DFT results

AlGaInIr₂PdTa₃ [Pm, monoclinic] | r²SCAN | density of states within about 0.2 eV of the Fermi level: 0.432 states/eV per atom
WCr3P6Sb2 [Cm] | PBEsol+DMFT | largest lasting moment of a d shell in the paramagnet: 0.368 μB | largest instantaneous moment of a d shell: 1.940 μB | mass enhancement of the quasiparticles: 1.293
Mg₃Te₄Y [Cmmm, orthorhombic], (001)-plane biaxial strain: +3%, cell clamped out of plane | r²SCAN | reflectance at 589 nm: 19.52 % | refractive index at 589 nm: 2.564 | extinction coefficient at 589 nm: 0.202 | refractive index at 193 nm: 1.302 | extinction coefficient at 193 nm: 2.238
Fe₅Nb₄Sc [P4/mmm, tetragonal], [100] axis strained uniaxially by -1.2% | GGA-PBEsol | density of states within about 0.2 eV of the Fermi level: 0.816 states/eV per atom | spin polarisation near the Fermi level: 61.31 % | largest spin moment on one atom: 1.171 μB | energy relative to the unstrained cell: 1.448 meV/atom | uniaxial stress, positive in tension: -2.491 GPa
Li₅MgMn₃Ni₃ [Imm2, orthorhombic] | PBEsol+DMFT | largest lasting moment of a d shell in the paramagnet: 3.650 μB | largest instantaneous moment of a d shell: 3.739 μB
Lu2AsTe [P-6m2] | r²SCAN | density of states within about 0.4 eV of the Fermi level: 0.383 states/eV per atom | energy relative to the P63/mmc order: 112.7 meV/atom
MoTiV₂ [Fm3̄m, cubic] | RPA@r2SCAN | formation energy: -0.02 eV per atom
Cl₂GeY₂ [R3̄m, rhombohedral] | vdW-DF-C09 | formation energy: -1.91 eV per atom